reaction Ru(Cp)* + H* → Ru* + CpH* on Ru(0001)
functional: harmonic transition-state theory on RPBE//rev-vdW-DF2
remark: the saddle is only one stage's, and another may be higher; DFT didn't follow the whole path
log10 of the forward rate constant in s⁻¹ (200 °C, per site at unit coverages): -13.0
log10 of the forward rate constant in s⁻¹ (300 °C, per site at unit coverages): -8.7
log10 of the forward rate constant in s⁻¹ (400 °C, per site at unit coverages): -5.8
log10 of the backward rate constant in s⁻¹ (300 °C, per site at unit coverages): 3.4

CH3CH2CH3(a) → CH3CH2CH2(a) + H(a) on the Rh(211) facet
functional: harmonic transition-state theory on optB88-vdW//rev-vdW-DF2
remark: the same calculation in rev-vdW-DF2 missed its lab check on barriers
log10 of the forward rate constant in s⁻¹ (200 °C): 8.7
log10 of the forward rate constant in s⁻¹ (300 °C): 9.4
log10 of the forward rate constant in s⁻¹ (400 °C): 9.9
log10 of the backward rate constant in s⁻¹ (300 °C, per site at unit coverages): 6.8
log10 of the reaction probability per collision from the gas (300 °C): -1.6

the reaction Ir(acac)(CO)2* → Ir(CH3C(O)CC(CH3)O)(CO)2* + H* on Ir(111), acac: acetylacetonate
functional: harmonic transition-state theory on rev-vdW-DF2
remark: this method missed its lab check on barriers
log10 of the forward rate constant in s⁻¹ (200 °C): 3.0
log10 of the forward rate constant in s⁻¹ (300 °C): 4.6
log10 of the forward rate constant in s⁻¹ (400 °C): 5.7
log10 of the backward rate constant in s⁻¹ (300 °C, per site at unit coverages): 2.5
log10 of the reaction probability per collision from the gas (300 °C): 0.0

elementary step SiClCH3* → CH3* + SiCl* over the Si termination of hexagonal MoSi2(10-11)
functional: harmonic transition-state theory on RPBE//rev-vdW-DF2
log10 of the forward rate constant in s⁻¹ (200 °C): 0.1
log10 of the forward rate constant in s⁻¹ (300 °C): 2.3
log10 of the forward rate constant in s⁻¹ (400 °C): 3.8
log10 of the backward rate constant in s⁻¹ (300 °C, per site at unit coverages): 0.1

reaction Al(N(CH3)2)(CH3)2* → Al(N(CH3)2)(CH3)* + CH3* on Mo(111)
functional: harmonic transition-state theory on r2SCAN+rVV10//rev-vdW-DF2
remark: the same calculation in rev-vdW-DF2 missed its lab check on barriers; the saddle has no imaginary mode on a rigid slab
log10 of the forward rate constant in s⁻¹ (200 °C): 7.6
log10 of the forward rate constant in s⁻¹ (300 °C): 8.5
log10 of the forward rate constant in s⁻¹ (400 °C): 9.0
log10 of the backward rate constant in s⁻¹ (300 °C, per site at unit coverages): 8.4
log10 of the reaction probability per collision from the gas (300 °C): 0.0

decomposition of adsorbed Ta(NH3)Cl2 to adsorbed Ta(NH3)Cl and adsorbed Cl on the nitrogen-terminated (10-11) face of ε-TaN
functional: harmonic transition-state theory on RPBE//rev-vdW-DF2
log10 of the forward rate constant in s⁻¹ (200 °C): 10.8
log10 of the forward rate constant in s⁻¹ (300 °C): 11.3
log10 of the forward rate constant in s⁻¹ (400 °C): 11.6
log10 of the backward rate constant in s⁻¹ (300 °C, per site at unit coverages): 7.1

reaction Ir(acac)2* → Ir(CH3C(O)CHC(CH2)O)(acac)* + H* on Si-terminated IrSi(011) (axes b < a < c), acac: acetylacetonate
functional: harmonic transition-state theory on r2SCAN+rVV10//rev-vdW-DF2
remark: the same calculation in rev-vdW-DF2 missed its lab check on barriers
log10 of the forward rate constant in s⁻¹ (200 °C): 7.8
log10 of the forward rate constant in s⁻¹ (300 °C): 8.5
log10 of the forward rate constant in s⁻¹ (400 °C): 9.0
log10 of the backward rate constant in s⁻¹ (300 °C, per site at unit coverages): 6.8

reaction CpH* → (Cp)* + H* on Al-terminated θ-CuAl2(001)
functional: harmonic transition-state theory on rev-vdW-DF2
remark: this method missed its lab check on barriers
log10 of the forward rate constant in s⁻¹ (200 °C): 3.8
log10 of the forward rate constant in s⁻¹ (300 °C): 5.5
log10 of the forward rate constant in s⁻¹ (400 °C): 6.7
log10 of the backward rate constant in s⁻¹ (300 °C, per site at unit coverages): 6.5
log10 of the reaction probability per collision from the gas (300 °C): -0.1

scission of chemisorbed CH3CH(CH3)CH3 into adsorbed CH3C(CH3)CH3 and adsorbed H on CsCl-type RuSi(110) with Ru/Si termination
functional: harmonic transition-state theory on rev-vdW-DF2
remark: this method missed its lab check on barriers
log10 of the forward rate constant in s⁻¹ (200 °C): -0.4
log10 of the forward rate constant in s⁻¹ (300 °C): 1.8
log10 of the forward rate constant in s⁻¹ (400 °C): 3.3
log10 of the backward rate constant in s⁻¹ (300 °C, per site at unit coverages): 7.5
log10 of the reaction probability per collision from the gas (300 °C): -9.6

N(CH3)2(a) → CH3NCH2(a) + H(a) on the Si-terminated (111) face of CoSi2
functional: harmonic transition-state theory on RPBE//rev-vdW-DF2
log10 of the forward rate constant in s⁻¹ (200 °C): 3.1
log10 of the forward rate constant in s⁻¹ (300 °C): 4.9
log10 of the forward rate constant in s⁻¹ (400 °C): 6.3
log10 of the backward rate constant in s⁻¹ (300 °C, per site at unit coverages): 7.2

CH2CH2I(a) → CH2CHI(a) + H(a) on the Ni(111) facet
functional: harmonic transition-state theory on RPBE//rev-vdW-DF2
remark: the path may rise further; only an estimate, as no saddle converged; a reactant or product has no intact minimum; further bonds break past the saddle
log10 of the forward rate constant in s⁻¹ (200 °C): 12.0
log10 of the forward rate constant in s⁻¹ (300 °C): 12.1
log10 of the forward rate constant in s⁻¹ (400 °C): 12.1